First-principles data

Within DFT-r2SCAN, LaTiO3 [I4/mcm] is found to have an electronic density of states at the Fermi level N(EF) of 0.490 states/eV per atom.